Relaxed structures from a DFT study of the Mo vacancy on Si-terminated C11b MoSi2(101)

They can include metastable forms and reference structures, such as a clean host or a free molecule. Learned potentials proposed many of the starting structures, and made any amorphous part.

A slab (Mo23Si56), relaxed in r2SCAN with the first 32 atoms held:
79
Lattice="6.4036 -8.4484 0 6.4036 8.4484 0 0 0 24" pbc="T T F"
Si 3.202 -2.382 6.5
Si 6.404 -2.382 6.5
Si 9.605 -2.382 6.5
Si 1.601 1.842 6.5
Si 4.803 1.842 6.5
Si 8.004 1.842 6.5
Si 11.206 1.842 6.5
Si 6.404 6.066 6.5
Si 4.803 -4.223 7.476
Si 8.004 -4.223 7.476
Si 0 0.001 7.476
Si 3.202 0.001 7.476
Si 6.404 0.001 7.476
Si 9.605 0.001 7.476
Si 4.803 4.225 7.476
Si 8.004 4.225 7.476
Mo 6.404 -6.022 8.47
Mo 1.601 -1.797 8.47
Mo 4.803 -1.797 8.47
Mo 8.004 -1.797 8.47
Mo 11.206 -1.797 8.47
Mo 3.202 2.427 8.47
Mo 6.404 2.427 8.47
Mo 9.605 2.427 8.47
Si 3.202 -3.596 9.463
Si 6.404 -3.596 9.463
Si 9.605 -3.596 9.463
Si 1.601 0.628 9.463
Si 4.803 0.628 9.463
Si 8.004 0.628 9.463
Si 11.206 0.629 9.463
Si 6.404 4.853 9.463
Si 4.812 -5.413 10.439
Si 7.995 -5.412 10.439
Si 3.22 -1.197 10.41
Si 6.404 -1.191 10.438
Si 9.587 -1.196 10.41
Si 4.807 3.021 10.429
Si 8 3.021 10.429
Si 6.404 7.254 10.426
Mo 4.805 -3.001 11.42
Mo 8.002 -3.001 11.42
Mo 3.188 1.233 11.416
Mo 6.404 1.221 11.415
Mo 9.62 1.233 11.416
Mo 4.823 5.458 11.436
Mo 7.984 5.458 11.436
Mo 6.404 -7.238 11.491
Si 1.673 -0.574 12.354
Si 11.134 -0.574 12.354
Si 6.404 3.612 12.437
Si 3.23 3.651 12.436
Si 9.577 3.651 12.436
Si 4.8 -0.562 12.451
Si 8.007 -0.562 12.451
Si 6.404 -4.804 12.553
Si 3.199 -2.394 13.306
Si 9.608 -2.393 13.306
Si 6.403 -2.411 13.405
Si 1.642 1.912 13.396
Si 11.166 1.911 13.398
Si 4.759 1.805 13.455
Si 8.049 1.805 13.455
Si 6.403 5.98 13.468
Si 6.404 8.445 14.12
Mo 4.724 -4.118 14.336
Mo 8.084 -4.118 14.336
Mo 3.133 0.025 14.342
Mo 6.403 0.033 14.332
Mo 9.673 0.025 14.342
Mo 4.793 4.21 14.352
Mo 8.014 4.211 14.352
Si 6.403 2.458 15.241
Si 4.951 -1.706 15.328
Si 7.854 -1.707 15.328
Si 3.182 2.444 15.278
Si 9.624 2.445 15.278
Si 2.652 -2.294 15.592
Si 10.154 -2.295 15.592

A slab (Mo36Si84), relaxed in r2SCAN with the first 48 atoms held:
120
Lattice="9.6053 -8.4484 0 9.6053 8.4484 0 0 0 24" pbc="T T F"
Si 8.004 -6.606 6.5
Si 11.206 -6.606 6.5
Si 3.202 -2.382 6.5
Si 6.404 -2.382 6.5
Si 9.605 -2.382 6.5
Si 12.807 -2.382 6.5
Si 16.009 -2.382 6.5
Si 4.803 1.842 6.5
Si 8.004 1.842 6.5
Si 11.206 1.842 6.5
Si 14.408 1.842 6.5
Si 9.605 6.066 6.5
Si 4.803 -4.223 7.476
Si 8.004 -4.223 7.476
Si 11.206 -4.223 7.476
Si 0 0.001 7.476
Si 3.202 0.001 7.476
Si 6.404 0.001 7.476
Si 9.605 0.001 7.476
Si 12.807 0.001 7.476
Si 16.009 0.001 7.476
Si 4.803 4.225 7.476
Si 8.004 4.225 7.476
Si 11.206 4.225 7.476
Mo 9.605 -6.022 8.47
Mo 4.803 -1.797 8.47
Mo 8.004 -1.797 8.47
Mo 11.206 -1.797 8.47
Mo 14.408 -1.797 8.47
Mo 3.202 2.427 8.47
Mo 6.404 2.427 8.47
Mo 9.605 2.427 8.47
Mo 12.807 2.427 8.47
Mo 16.009 2.427 8.47
Mo 8.004 6.651 8.47
Mo 11.206 6.651 8.47
Si 6.404 -3.596 9.463
Si 9.605 -3.596 9.463
Si 12.807 -3.596 9.463
Si 1.601 0.628 9.463
Si 4.803 0.628 9.463
Si 8.004 0.628 9.463
Si 11.206 0.628 9.463
Si 14.408 0.628 9.463
Si 17.61 0.628 9.463
Si 6.404 4.853 9.463
Si 9.605 4.853 9.463
Si 12.807 4.853 9.463
Si 8.004 -5.416 10.436
Si 11.206 -5.416 10.436
Si 3.202 -1.192 10.436
Si 6.404 -1.192 10.436
Si 9.605 -1.192 10.436
Si 12.807 -1.192 10.436
Si 16.009 -1.192 10.436
Si 4.803 3.033 10.436
Si 8.004 3.033 10.436
Si 11.206 3.033 10.436
Si 14.408 3.033 10.436
Si 9.605 7.257 10.436
Mo 9.605 -7.223 11.416
Mo 4.803 -2.999 11.416
Mo 8.004 -2.999 11.416
Mo 11.206 -2.999 11.416
Mo 14.408 -2.999 11.416
Mo 3.202 1.225 11.416
Mo 6.404 1.225 11.416
Mo 9.605 1.225 11.416
Mo 12.807 1.225 11.416
Mo 16.009 1.225 11.416
Mo 8.004 5.449 11.416
Mo 11.206 5.449 11.416
Si 6.404 -4.8 12.438
Si 9.605 -4.8 12.438
Si 12.807 -4.8 12.438
Si 1.601 -0.576 12.438
Si 4.803 -0.576 12.438
Si 8.004 -0.576 12.438
Si 11.206 -0.576 12.438
Si 14.408 -0.576 12.438
Si 17.61 -0.576 12.438
Si 6.404 3.648 12.438
Si 9.605 3.648 12.438
Si 12.807 3.648 12.438
Si 8.004 -6.622 13.423
Si 11.206 -6.622 13.423
Si 3.202 -2.398 13.423
Si 6.404 -2.398 13.423
Si 9.605 -2.398 13.423
Si 12.807 -2.398 13.423
Si 16.009 -2.398 13.423
Si 4.803 1.826 13.423
Si 8.004 1.826 13.423
Si 11.206 1.826 13.423
Si 14.408 1.826 13.423
Si 9.605 6.051 13.423
Mo 9.605 -8.386 14.325
Mo 4.803 -4.162 14.325
Mo 8.004 -4.162 14.325
Mo 11.206 -4.162 14.325
Mo 14.408 -4.162 14.325
Mo 3.202 0.062 14.325
Mo 6.404 0.062 14.325
Mo 9.605 0.062 14.325
Mo 12.807 0.062 14.325
Mo 16.009 0.062 14.325
Mo 8.004 4.287 14.325
Mo 11.206 4.287 14.325
Si 9.605 -5.929 15.22
Si 4.803 -1.705 15.22
Si 8.004 -1.705 15.22
Si 11.206 -1.705 15.22
Si 14.408 -1.705 15.22
Si 3.202 2.519 15.22
Si 6.404 2.519 15.22
Si 9.605 2.519 15.22
Si 12.807 2.519 15.22
Si 16.009 2.519 15.22
Si 8.004 6.744 15.22
Si 11.206 6.744 15.22

A slab (Mo35Si84), relaxed in r2SCAN with the first 48 atoms held:
119
Lattice="9.6053 -8.4484 0 9.6053 8.4484 0 0 0 24" pbc="T T F"
Si 8.004 -6.606 6.5
Si 11.206 -6.606 6.5
Si 3.202 -2.382 6.5
Si 6.404 -2.382 6.5
Si 9.605 -2.382 6.5
Si 12.807 -2.382 6.5
Si 16.009 -2.382 6.5
Si 4.803 1.842 6.5
Si 8.004 1.842 6.5
Si 11.206 1.842 6.5
Si 14.408 1.842 6.5
Si 9.605 6.066 6.5
Si 4.803 -4.223 7.476
Si 8.004 -4.223 7.476
Si 11.206 -4.223 7.476
Si 0 0.001 7.476
Si 3.202 0.001 7.476
Si 6.404 0.001 7.476
Si 9.605 0.001 7.476
Si 12.807 0.001 7.476
Si 16.009 0.001 7.476
Si 4.803 4.225 7.476
Si 8.004 4.225 7.476
Si 11.206 4.225 7.476
Mo 9.605 -6.022 8.47
Mo 4.803 -1.797 8.47
Mo 8.004 -1.797 8.47
Mo 11.206 -1.797 8.47
Mo 14.408 -1.797 8.47
Mo 3.202 2.427 8.47
Mo 6.404 2.427 8.47
Mo 9.605 2.427 8.47
Mo 12.807 2.427 8.47
Mo 16.009 2.427 8.47
Mo 8.004 6.651 8.47
Mo 11.206 6.651 8.47
Si 6.404 -3.596 9.463
Si 9.605 -3.596 9.463
Si 12.807 -3.596 9.463
Si 1.601 0.628 9.463
Si 4.803 0.628 9.463
Si 8.004 0.628 9.463
Si 11.206 0.628 9.463
Si 14.408 0.628 9.463
Si 17.61 0.628 9.463
Si 6.404 4.853 9.463
Si 9.605 4.853 9.463
Si 12.807 4.853 9.463
Si 8.012 -5.409 10.44
Si 11.199 -5.409 10.44
Si 3.217 -1.192 10.406
Si 6.41 -1.196 10.442
Si 9.605 -1.193 10.439
Si 12.801 -1.196 10.442
Si 15.994 -1.192 10.406
Si 4.807 3.034 10.43
Si 8.001 3.021 10.438
Si 11.209 3.021 10.438
Si 14.404 3.034 10.43
Si 9.605 7.249 10.428
Mo 4.792 -2.995 11.425
Mo 8.008 -3.004 11.415
Mo 11.203 -3.004 11.415
Mo 14.419 -2.995 11.425
Mo 3.195 1.24 11.418
Mo 6.396 1.225 11.416
Mo 9.605 1.223 11.417
Mo 12.814 1.225 11.416
Mo 16.016 1.24 11.418
Mo 8.021 5.459 11.435
Mo 11.19 5.459 11.435
Mo 9.605 -7.25 11.472
Si 6.38 -4.774 12.447
Si 12.831 -4.774 12.447
Si 1.675 -0.57 12.354
Si 4.79 -0.56 12.444
Si 7.996 -0.579 12.446
Si 11.215 -0.579 12.446
Si 14.421 -0.56 12.444
Si 17.535 -0.57 12.354
Si 6.404 3.626 12.45
Si 9.605 3.626 12.437
Si 12.806 3.626 12.45
Si 9.605 -4.812 12.52
Si 3.183 -2.379 13.293
Si 16.027 -2.379 13.293
Si 7.959 -6.546 13.392
Si 11.252 -6.546 13.392
Si 6.401 -2.416 13.429
Si 9.605 -2.395 13.401
Si 12.81 -2.416 13.429
Si 4.768 1.813 13.444
Si 8.006 1.817 13.431
Si 11.205 1.817 13.431
Si 14.443 1.813 13.445
Si 9.605 5.979 13.472
Si 9.605 -8.444 14.108
Mo 7.972 -4.136 14.311
Mo 11.239 -4.136 14.311
Mo 3.146 0.043 14.336
Mo 6.383 0.042 14.324
Mo 9.605 0.047 14.34
Mo 12.828 0.042 14.324
Mo 16.064 0.042 14.336
Mo 7.971 4.223 14.345
Mo 11.239 4.223 14.346
Mo 4.762 -4.166 14.377
Mo 14.448 -4.166 14.377
Si 8.033 -1.732 15.242
Si 11.178 -1.732 15.242
Si 3.233 2.521 15.248
Si 9.605 2.497 15.247
Si 15.978 2.52 15.248
Si 4.974 -1.683 15.35
Si 14.236 -1.683 15.35
Si 6.406 2.424 15.263
Si 12.805 2.424 15.263
Si 2.709 -2.305 15.593
Si 16.502 -2.305 15.593

A slab (Mo35Si84), relaxed in r2SCAN with the first 48 atoms held:
119
Lattice="9.6053 -8.4484 0 9.6053 8.4484 0 0 0 24" pbc="T T F"
Si 8.004 -6.606 6.5
Si 11.206 -6.606 6.5
Si 3.202 -2.382 6.5
Si 6.404 -2.382 6.5
Si 9.605 -2.382 6.5
Si 12.807 -2.382 6.5
Si 16.009 -2.382 6.5
Si 4.803 1.842 6.5
Si 8.004 1.842 6.5
Si 11.206 1.842 6.5
Si 14.408 1.842 6.5
Si 9.605 6.066 6.5
Si 4.803 -4.223 7.476
Si 8.004 -4.223 7.476
Si 11.206 -4.223 7.476
Si 0 0.001 7.476
Si 3.202 0.001 7.476
Si 6.404 0.001 7.476
Si 9.605 0.001 7.476
Si 12.807 0.001 7.476
Si 16.009 0.001 7.476
Si 4.803 4.225 7.476
Si 8.004 4.225 7.476
Si 11.206 4.225 7.476
Mo 9.605 -6.022 8.47
Mo 4.803 -1.797 8.47
Mo 8.004 -1.797 8.47
Mo 11.206 -1.797 8.47
Mo 14.408 -1.797 8.47
Mo 3.202 2.427 8.47
Mo 6.404 2.427 8.47
Mo 9.605 2.427 8.47
Mo 12.807 2.427 8.47
Mo 16.009 2.427 8.47
Mo 8.004 6.651 8.47
Mo 11.206 6.651 8.47
Si 6.404 -3.596 9.463
Si 9.605 -3.596 9.463
Si 12.807 -3.596 9.463
Si 1.601 0.628 9.463
Si 4.803 0.628 9.463
Si 8.004 0.628 9.463
Si 11.206 0.628 9.463
Si 14.408 0.628 9.463
Si 17.61 0.628 9.463
Si 6.404 4.853 9.463
Si 9.605 4.853 9.463
Si 12.807 4.853 9.463
Si 8.007 -5.42 10.437
Si 11.21 -5.422 10.441
Si 3.199 -1.194 10.441
Si 6.405 -1.193 10.438
Si 9.606 -1.198 10.436
Si 12.807 -1.2 10.437
Si 16.007 -1.18 10.43
Si 8.014 3.045 10.448
Si 14.409 3.031 10.434
Si 9.611 7.265 10.436
Si 4.827 3.032 10.46
Si 11.171 3.043 10.451
Mo 9.607 -7.223 11.411
Mo 4.805 -3.003 11.418
Mo 8.006 -3.005 11.418
Mo 11.202 -3 11.413
Mo 14.399 -2.991 11.422
Mo 3.221 1.231 11.427
Mo 6.418 1.233 11.423
Mo 9.581 1.221 11.416
Mo 12.799 1.226 11.413
Mo 16.006 1.22 11.419
Mo 8.009 5.469 11.407
Mo 11.212 5.462 11.405
Si 6.409 -4.806 12.436
Si 9.614 -4.811 12.444
Si 12.826 -4.807 12.441
Si 1.615 -0.577 12.433
Si 4.821 -0.573 12.439
Si 7.987 -0.573 12.429
Si 11.188 -0.584 12.427
Si 14.384 -0.567 12.44
Si 12.798 3.667 12.419
Si 17.629 -0.576 12.471
Si 6.488 3.656 12.525
Si 9.438 3.688 12.623
Si 11.152 1.897 13.239
Si 16.01 -2.365 13.255
Si 8.002 -6.642 13.409
Si 11.229 -6.631 13.424
Si 3.196 -2.407 13.407
Si 6.416 -2.393 13.433
Si 9.597 -2.414 13.414
Si 12.817 -2.41 13.403
Si 14.401 1.815 13.403
Si 9.631 6.051 13.387
Si 4.873 1.848 13.47
Si 7.999 1.821 13.462
Mo 9.631 -8.388 14.331
Mo 4.803 -4.186 14.316
Mo 8 -4.197 14.341
Mo 11.222 -4.176 14.32
Mo 3.221 0.05 14.348
Mo 6.41 -0.016 14.321
Mo 9.624 0.014 14.34
Mo 12.731 0.104 14.34
Mo 11.232 4.273 14.331
Mo 14.435 -4.107 14.361
Mo 15.995 0.004 14.351
Si 9.619 -5.948 15.217
Si 4.787 -1.75 15.219
Si 3.199 2.515 15.206
Si 16.007 2.483 15.233
Si 11.243 6.694 15.222
Si 11.175 -1.783 15.258
Si 8.038 -1.748 15.259
Si 14.099 -1.59 15.343
Si 13.006 2.512 15.325
Si 10.71 1.951 15.542
Si 16.164 -2.621 15.638
Si 17.714 -0.895 15.943

A slab (Mo35Si84), relaxed in r2SCAN with the first 48 atoms held:
119
Lattice="9.6053 -8.4484 0 9.6053 8.4484 0 0 0 24" pbc="T T F"
Si 8.004 -6.606 6.5
Si 11.206 -6.606 6.5
Si 3.202 -2.382 6.5
Si 6.404 -2.382 6.5
Si 9.605 -2.382 6.5
Si 12.807 -2.382 6.5
Si 16.009 -2.382 6.5
Si 4.803 1.842 6.5
Si 8.004 1.842 6.5
Si 11.206 1.842 6.5
Si 14.408 1.842 6.5
Si 9.605 6.066 6.5
Si 4.803 -4.223 7.476
Si 8.004 -4.223 7.476
Si 11.206 -4.223 7.476
Si 0 0.001 7.476
Si 3.202 0.001 7.476
Si 6.404 0.001 7.476
Si 9.605 0.001 7.476
Si 12.807 0.001 7.476
Si 16.009 0.001 7.476
Si 4.803 4.225 7.476
Si 8.004 4.225 7.476
Si 11.206 4.225 7.476
Mo 9.605 -6.022 8.47
Mo 4.803 -1.797 8.47
Mo 8.004 -1.797 8.47
Mo 11.206 -1.797 8.47
Mo 14.408 -1.797 8.47
Mo 3.202 2.427 8.47
Mo 6.404 2.427 8.47
Mo 9.605 2.427 8.47
Mo 12.807 2.427 8.47
Mo 16.009 2.427 8.47
Mo 8.004 6.651 8.47
Mo 11.206 6.651 8.47
Si 6.404 -3.596 9.463
Si 9.605 -3.596 9.463
Si 12.807 -3.596 9.463
Si 1.601 0.628 9.463
Si 4.803 0.628 9.463
Si 8.004 0.628 9.463
Si 11.206 0.628 9.463
Si 14.408 0.628 9.463
Si 17.61 0.628 9.463
Si 6.404 4.853 9.463
Si 9.605 4.853 9.463
Si 12.807 4.853 9.463
Si 8.002 -5.412 10.44
Si 11.209 -5.412 10.44
Si 3.173 -1.181 10.45
Si 6.404 -1.194 10.434
Si 9.605 -1.193 10.435
Si 12.807 -1.194 10.434
Si 16.038 -1.182 10.45
Si 4.793 3.027 10.437
Si 8.001 3.03 10.436
Si 11.21 3.03 10.436
Si 14.418 3.027 10.437
Si 9.605 7.269 10.448
Mo 9.605 -7.208 11.398
Mo 4.799 -3.003 11.426
Mo 8.002 -2.998 11.411
Mo 11.209 -2.998 11.411
Mo 14.412 -3.003 11.426
Mo 3.204 1.234 11.411
Mo 6.402 1.227 11.417
Mo 9.605 1.227 11.412
Mo 12.809 1.227 11.417
Mo 16.007 1.233 11.411
Mo 8.021 5.445 11.425
Mo 11.19 5.446 11.425
Si 9.606 -4.805 12.448
Si 4.794 -0.559 12.425
Si 8.005 -0.577 12.432
Si 11.206 -0.577 12.432
Si 14.417 -0.559 12.425
Si 6.406 3.639 12.439
Si 12.805 3.639 12.438
Si 9.605 3.653 12.435
Si 6.421 -4.815 12.459
Si 12.79 -4.815 12.459
Si 1.488 -0.551 12.562
Si 17.723 -0.551 12.563
Si 3.173 -2.347 13.259
Si 16.038 -2.347 13.259
Si 6.401 -2.412 13.396
Si 9.606 -2.401 13.398
Si 12.81 -2.412 13.396
Si 4.784 1.821 13.41
Si 8.014 1.83 13.424
Si 11.197 1.831 13.424
Si 14.428 1.821 13.41
Si 8.072 -6.694 13.462
Si 11.139 -6.694 13.462
Si 9.605 6.034 13.467
Mo 8.005 -4.161 14.334
Mo 11.207 -4.161 14.334
Mo 3.228 0.041 14.339
Mo 6.397 0.049 14.314
Mo 9.606 0.049 14.322
Mo 12.813 0.049 14.314
Mo 15.982 0.041 14.339
Mo 7.965 4.238 14.342
Mo 11.246 4.238 14.341
Mo 4.773 -4.155 14.368
Mo 14.438 -4.155 14.368
Si 9.605 -5.853 15.249
Si 8.029 -1.715 15.235
Si 11.182 -1.715 15.235
Si 6.399 2.436 15.235
Si 12.813 2.436 15.235
Si 3.208 2.505 15.201
Si 9.606 2.505 15.242
Si 16.003 2.506 15.201
Si 5.051 -1.716 15.36
Si 14.16 -1.716 15.36
Si 2.781 -2.302 15.571
Si 16.43 -2.303 15.572

A slab (Mo35Si84), relaxed in r2SCAN with the first 48 atoms held:
119
Lattice="9.6053 -8.4484 0 9.6053 8.4484 0 0 0 24" pbc="T T F"
Si 8.004 -6.606 6.5
Si 11.206 -6.606 6.5
Si 3.202 -2.382 6.5
Si 6.404 -2.382 6.5
Si 9.605 -2.382 6.5
Si 12.807 -2.382 6.5
Si 16.009 -2.382 6.5
Si 4.803 1.842 6.5
Si 8.004 1.842 6.5
Si 11.206 1.842 6.5
Si 14.408 1.842 6.5
Si 9.605 6.066 6.5
Si 4.803 -4.223 7.476
Si 8.004 -4.223 7.476
Si 11.206 -4.223 7.476
Si 0 0.001 7.476
Si 3.202 0.001 7.476
Si 6.404 0.001 7.476
Si 9.605 0.001 7.476
Si 12.807 0.001 7.476
Si 16.009 0.001 7.476
Si 4.803 4.225 7.476
Si 8.004 4.225 7.476
Si 11.206 4.225 7.476
Mo 9.605 -6.022 8.47
Mo 4.803 -1.797 8.47
Mo 8.004 -1.797 8.47
Mo 11.206 -1.797 8.47
Mo 14.408 -1.797 8.47
Mo 3.202 2.427 8.47
Mo 6.404 2.427 8.47
Mo 9.605 2.427 8.47
Mo 12.807 2.427 8.47
Mo 16.009 2.427 8.47
Mo 8.004 6.651 8.47
Mo 11.206 6.651 8.47
Si 6.404 -3.596 9.463
Si 9.605 -3.596 9.463
Si 12.807 -3.596 9.463
Si 1.601 0.628 9.463
Si 4.803 0.628 9.463
Si 8.004 0.628 9.463
Si 11.206 0.628 9.463
Si 14.408 0.628 9.463
Si 17.61 0.628 9.463
Si 6.404 4.853 9.463
Si 9.605 4.853 9.463
Si 12.807 4.853 9.463
Si 8.001 -5.417 10.448
Si 11.21 -5.417 10.448
Si 3.204 -1.191 10.442
Si 6.402 -1.192 10.436
Si 9.605 -1.194 10.434
Si 12.808 -1.193 10.436
Si 16.007 -1.191 10.442
Si 4.798 3.031 10.44
Si 7.997 3.028 10.431
Si 11.213 3.028 10.431
Si 14.412 3.031 10.439
Si 9.605 7.265 10.435
Mo 9.605 -7.224 11.422
Mo 4.802 -3.003 11.417
Mo 8.007 -2.997 11.412
Mo 11.204 -2.997 11.412
Mo 14.409 -3.003 11.417
Mo 3.204 1.226 11.408
Mo 6.41 1.227 11.416
Mo 9.605 1.224 11.415
Mo 12.8 1.228 11.416
Mo 16.007 1.226 11.408
Mo 8.01 5.455 11.414
Mo 11.201 5.455 11.414
Si 9.605 -4.791 12.445
Si 4.788 -0.579 12.436
Si 7.999 -0.574 12.433
Si 11.212 -0.574 12.433
Si 14.423 -0.579 12.436
Si 1.613 -0.541 12.428
Si 17.598 -0.541 12.429
Si 9.605 3.616 12.422
Si 6.399 3.652 12.439
Si 12.812 3.652 12.439
Si 6.424 -4.816 12.452
Si 12.787 -4.816 12.452
Si 9.606 5.949 13.323
Si 6.393 -2.4 13.413
Si 9.605 -2.385 13.404
Si 12.818 -2.399 13.413
Si 4.794 1.837 13.408
Si 8.001 1.828 13.423
Si 11.209 1.828 13.424
Si 14.417 1.837 13.407
Si 8.18 -6.719 13.539
Si 11.03 -6.72 13.54
Si 3.169 -2.386 13.469
Si 16.042 -2.386 13.469
Mo 4.787 -4.161 14.332
Mo 14.425 -4.161 14.332
Mo 8.004 -4.137 14.335
Mo 11.207 -4.137 14.335
Mo 3.206 0.074 14.313
Mo 6.39 0.06 14.317
Mo 9.605 0.062 14.325
Mo 12.82 0.06 14.317
Mo 16.005 0.074 14.312
Mo 8.023 4.281 14.304
Mo 11.188 4.281 14.304
Si 8.357 7.048 15.055
Si 10.853 7.049 15.054
Si 4.818 -1.723 15.211
Si 8.001 -1.697 15.213
Si 11.21 -1.697 15.213
Si 14.393 -1.723 15.211
Si 3.171 2.496 15.173
Si 6.401 2.518 15.207
Si 9.605 2.502 15.229
Si 12.811 2.518 15.207
Si 16.04 2.496 15.173
Si 9.606 -5.746 15.311

A slab (Mo35Si84), relaxed in r2SCAN with the first 48 atoms held:
119
Lattice="9.6053 -8.4484 0 9.6053 8.4484 0 0 0 24" pbc="T T F"
Si 8.004 -6.606 6.5
Si 11.206 -6.606 6.5
Si 3.202 -2.382 6.5
Si 6.404 -2.382 6.5
Si 9.605 -2.382 6.5
Si 12.807 -2.382 6.5
Si 16.009 -2.382 6.5
Si 4.803 1.842 6.5
Si 8.004 1.842 6.5
Si 11.206 1.842 6.5
Si 14.408 1.842 6.5
Si 9.605 6.066 6.5
Si 4.803 -4.223 7.476
Si 8.004 -4.223 7.476
Si 11.206 -4.223 7.476
Si 0 0.001 7.476
Si 3.202 0.001 7.476
Si 6.404 0.001 7.476
Si 9.605 0.001 7.476
Si 12.807 0.001 7.476
Si 16.009 0.001 7.476
Si 4.803 4.225 7.476
Si 8.004 4.225 7.476
Si 11.206 4.225 7.476
Mo 9.605 -6.022 8.47
Mo 4.803 -1.797 8.47
Mo 8.004 -1.797 8.47
Mo 11.206 -1.797 8.47
Mo 14.408 -1.797 8.47
Mo 3.202 2.427 8.47
Mo 6.404 2.427 8.47
Mo 9.605 2.427 8.47
Mo 12.807 2.427 8.47
Mo 16.009 2.427 8.47
Mo 8.004 6.651 8.47
Mo 11.206 6.651 8.47
Si 6.404 -3.596 9.463
Si 9.605 -3.596 9.463
Si 12.807 -3.596 9.463
Si 1.601 0.628 9.463
Si 4.803 0.628 9.463
Si 8.004 0.628 9.463
Si 11.206 0.628 9.463
Si 14.408 0.628 9.463
Si 17.61 0.628 9.463
Si 6.404 4.853 9.463
Si 9.605 4.853 9.463
Si 12.807 4.853 9.463
Si 8.01 -5.421 10.445
Si 3.202 -1.197 10.439
Si 6.405 -1.2 10.439
Si 9.607 -1.199 10.442
Si 12.799 -1.175 10.424
Si 16.016 -1.174 10.422
Si 4.805 3.041 10.436
Si 7.974 3.043 10.447
Si 11.206 3.031 10.44
Si 14.41 3.029 10.44
Si 9.604 7.251 10.446
Si 11.231 -5.414 10.461
Mo 9.622 -7.217 11.432
Mo 4.809 -3.006 11.419
Mo 8.004 -3.002 11.425
Mo 11.198 -2.993 11.42
Mo 14.407 -2.981 11.374
Mo 3.219 1.234 11.422
Mo 6.383 1.228 11.422
Mo 9.592 1.229 11.425
Mo 12.799 1.223 11.416
Mo 16.014 1.223 11.417
Mo 11.208 5.445 11.418
Mo 8.012 5.458 11.415
Si 1.623 -0.575 12.436
Si 4.785 -0.58 12.431
Si 7.986 -0.586 12.437
Si 9.598 3.664 12.434
Si 6.411 -4.819 12.45
Si 9.634 -4.811 12.457
Si 12.904 -4.789 12.529
Si 11.184 -0.558 12.451
Si 14.405 -0.559 12.461
Si 17.63 -0.561 12.451
Si 12.802 3.635 12.451
Si 6.25 3.666 12.565
Si 12.82 -2.362 13.227
Si 16.007 -2.359 13.231
Si 7.953 1.891 13.271
Si 8.006 -6.654 13.437
Si 3.213 -2.404 13.424
Si 6.399 -2.421 13.414
Si 9.622 -2.416 13.415
Si 11.2 1.798 13.428
Si 14.411 1.782 13.441
Si 9.592 6.028 13.417
Si 11.312 -6.59 13.469
Si 4.797 1.809 13.464
Mo 9.667 -8.377 14.345
Mo 4.808 -4.201 14.331
Mo 8.019 -4.193 14.336
Mo 3.216 -0.029 14.325
Mo 6.419 0.015 14.349
Mo 12.776 -0.002 14.338
Mo 16.025 -0.012 14.338
Mo 11.189 4.255 14.331
Mo 11.268 -4.085 14.384
Mo 9.523 0.093 14.357
Mo 7.941 4.312 14.393
Si 9.626 -5.939 15.186
Si 12.82 2.473 15.227
Si 16.005 2.459 15.234
Si 11.215 6.686 15.239
Si 4.835 -1.759 15.253
Si 7.965 -1.783 15.264
Si 9.721 2.53 15.303
Si 8.232 6.829 15.341
Si 10.941 -1.609 15.357
Si 15.683 -2.493 15.538
Si 13.137 -2.395 15.543
Si 7.388 2.004 15.553
